DFT results

Q: What does r2SCAN meta-GGA give for V₈O₁₅ (C2/m)?
A: The crystallographic density Dx is 4.25 g/cm3, the E_hull (compound itself excluded from the hull) is 93 meV/atom, the cohesive energy (E_coh) is 6.04 eV/atom and the density of states at the Fermi level is 0.25 per eV per atom.

Task: estimate the r2SCAN meta-GGA result for Zn₃Cs₂S₄ (Ibam).
Answer: crystallographic density Dx 4.23 g/cm3, E_hull (compound itself excluded from the hull) -35 meV/atom and cohesive energy (E_coh) 3.13 eV/atom
Experimentally, it has a density of 4.22 g/cm³ (Cs2Mn3S4 type, directly measured density).

Task: estimate the r2SCAN meta-GGA result for In₄Zn₃CdGe₄N₁₂ (P1).
Answer: crystallographic density Dx 6.53 g/cm3, E_hull (compound itself excluded from the hull) 32 meV/atom and cohesive energy (E_coh) 3.86 eV/atom

Task: estimate the r2SCAN+D4 result for MoHf₃Te₃O₂F₁₆ (C2).
Answer: crystallographic density Dx 5.42 g/cm3 and E_hull (compound itself excluded from the hull) 91 meV/atom

Q: What does r2SCAN+rVV10 give for AlHoTeO₆ (P312)?
A: The crystallographic density Dx is 6.59 g/cm3 and the E_hull (compound itself excluded from the hull) is 0 meV/atom.

Task: estimate the r2SCAN meta-GGA result for WLa₂O₆ (C2/c).
Answer: crystallographic density Dx 6.87 g/cm3, E_hull (compound itself excluded from the hull) 75 meV/atom and cohesive energy (E_coh) 6.85 eV/atom

Q: What does r2SCAN meta-GGA give for Ti4Sn2O9 (C2)?
A: The crystallographic density Dx is 4.41 g/cm3 and the cohesive energy (E_coh) is 6.13 eV/atom.

Q: What does r2SCAN meta-GGA give for B7C4N7 (Cc)?
A: The crystallographic density Dx is 2.20 g/cm3, the E_hull (compound itself excluded from the hull) is 61 meV/atom and the cohesive energy (E_coh) is 6.97 eV/atom.